{"compound": "monoclinic HfO2", "space_group": "P21/c", "system": "Al on Hf's site next to In on Hf's site, charge -1, spin 1/2, about C1 symmetry, nucleus: O with 3 Hf at 2.10 to 2.14 Å and 1 O at 2.15 Å, 2.15 Å from the atom with the most spin", "method": "PBEsol on HSE06 geometries", "remark": "this charge is never the stable one", "Fermi contact hyperfine coupling a_iso of ¹⁷O [MHz]": -50.0, "anisotropic ¹⁷O hyperfine coupling constant b (A∥ = a + 2b) [MHz]": -59.4, "CQ(¹⁷O) [MHz]": -4.76, "Voronoi atomic spin population ρ [electrons]": 0.373}
{"compound": "α-cristobalite SiO2(101) slab bearing 4.9 single silanols (≡Si-OH) per square nanometer of surface", "system": "gain peak (mostly the antisymmetric C-H stretch of CH3 bonded to Si) in the infrared difference spectrum (after less before, reacting groups only, field normal to the surface, 20 cm-1 line width) of the step O-H* + SiMe3(NMe2) → O-SiMe3* + HNMe2, cell covering 1.6 square nanometres", "method": "r2SCAN+rVV10", "remark": "such values missed their lab check in r2SCAN+rVV10; the product may have lower forms", "ν̃_harm [cm-1]": 3098}
{"compound": "thermal ALD of Rh on Rh(111) from [RhCl(CO)2]2, then O2", "system": "doses: 10 Pa for 2 s then 100 Pa for 10 s, with 5 s purges", "method": "a mean-field microkinetic model on r2SCAN+rVV10//rev-vdW-DF2 (worse than guessing on published processes)", "remark": "this model missed its lab check; the model has no sink for the precursor's carbon, so any that stays limits growth; the slab's lower magnetic state isn't used; unlimited, CVD-like growth from an endless supply of gas", "net Rh GPC at 400 °C [atoms/nm²]": 18}
{"compound": "gaseous IrH(CO)4", "system": "name: tetracarbonylhydridoiridium", "method": "binary-encounter-Bethe (BEB) theory on G0W0 levels//ωB97X-D3(BJ)", "remark": "not checked against measurements", "rate coefficient for ionization by electron impact (Maxwell–Boltzmann distribution, k_BT_e = 2 eV) [m³/s]": 4.7e-16, "rate coefficient for ionization by electron impact (Maxwell–Boltzmann distribution, k_BT_e = 3 eV) [m³/s]": 3.4e-15, "rate coefficient for ionization by electron impact (Maxwell–Boltzmann distribution, k_BT_e = 5 eV) [m³/s]": 2.1e-14, "rate coefficient for ionization by electron impact (Maxwell–Boltzmann distribution, k_BT_e = 10 eV) [m³/s]": 1.1e-13}
{"compound": "otherwise uncovered silicon (001) surface with 2×1 periodicity", "system": "reaction GeCl3* → GeCl2* + Cl* (decomposition of an adsorbed fragment; the group's Cl moves to a surface Si atom that is two bonds from its site, and its Ge atom bonds to a surface Si atom that is two bonds from its site) at the two atoms of one dimer (Si-GeCl3 and Si-Cl), cell cross-section 2.36 nm² parallel to the surface", "method": "r2SCAN+rVV10", "remark": "the path was followed in a higher electronic state; the surface rearranged as it relaxed", "interatomic distance of the newly created Cl-Si bond in the reaction product [angstrom]": 2.07, "interatomic distance of the newly created Ge-Si bond in the reaction product [angstrom]": 2.50}
{"compound": "near-interface O dangling bond bonded to two Al for a-Al2O3 on 1L-MoS2", "system": "1.6 Å into the amorphous Al2O3 from interface 1, total charge 0, reaction: O-H + H′2 → O-H′ + HH′", "method": "HSE06+D3(BJ) + transition-state theory with a kT/h prefactor", "remark": "one path at one site in one model; an end point may not be fully relaxed; not checked against measurements", "log10 kr (s⁻¹, ZPE-corrected, T = 125 °C)": -5.3, "log10 kr (s⁻¹, ZPE-corrected, T = 400 °C)": 2.4}
{"compound": "F-terminated m-ZrO2(-111) (18.0 F nm⁻²)", "system": "ligand transfer F* + SiCl(CH3)3 → Cl* + SiF(CH3)3, which hands Cl to a top Zr atom (originally bonded to 5 F and 3 O), simulation cell with a 1.33 nm² cross-section parallel to the surface", "method": "r2SCAN+rVV10", "remark": "other bonds change too; the product has a lower form; the starting site has a lower form; the surface is metastable, as it has a lower form", "zero-point correction to ΔEr, non-interacting reactants to non-interacting products [eV]": 0.00}
{"compound": "the reaction RuO4* → RuO3* + O* on Ru(10-15) precovered with 14.8 H per nm²", "system": "1.35 nm² cell", "method": "rev-vdW-DF2", "remark": "this method missed its lab check on clean surfaces' barriers; the layer rearranges into a higher form than its reference, and a lower one may exist; the layer has a lower arrangement that the search missed; further bonds break past the saddle", "activation energy (Ea) relative to the adsorbed reactant state [eV]": 0.32}
{"compound": "beta-Ga2O3", "space_group": "C2/m", "system": "Zr on Ga's site next to a vacancy of Ga, on the Ga site with 4 O neighbours at a mean 1.84 Å and the Ga site with 4 O neighbours at a mean 1.84 Å, net spin 1 μB at charge -1 and 0 μB at charge -2, in a metastable form at charge -1", "method": "hybrid DFT (HSE06)", "remark": "it has rearranged away from the named sites; one charge is never the lowest (negative U); the carrier changes its orbital on the way; the host also self-traps holes; such barriers missed their lab check, and real ones can be far lower", "Marcus barrier height for hole trapping at the defect with charge -2 [eV]": 0.01}
{"compound": "alpha-alumina", "system": "Al-site Hf, in the q = -1 charge state", "method": "r2SCAN + T-matrix", "remark": "not checked against measurements; the defect's scattering is probably a little low; a charged defect's resonance can depend on the cell's size", "lowest-lying phonon scattering resonance frequency, phase-shift derived, sharp or broad [THz]": 3.5}
{"compound": "polar orthorhombic HfO2 (space group Pca2_1) with 9.38% of the cations replaced by Y and 9.38% by V", "system": "relaxed lattice parameters and positions (zero stress), one Hf26Y3V3O64 SQS, no configurational averaging", "method": "DFT-PBEsol", "remark": "not checked against measurements", "a-axis lattice parameter [angstrom]": 5.292, "b-axis lattice constant [angstrom]": 5.015, "c-axis lattice constant [angstrom]": 5.066}
{"compound": "HZO", "space_group": "Pc", "system": "Hf-site Pt, polar orthorhombic phase, Hf and Zr in alternate (001) planes, charge -1, spin 1/2, about C1 symmetry, nucleus: Zr with 7 O at 2.03 to 2.28 Å, 3.22 Å from the atom with the most spin", "method": "PBEsol on HSE06 geometries", "remark": "not checked against measurements", "CQ(⁹¹Zr) [MHz]": -32.6}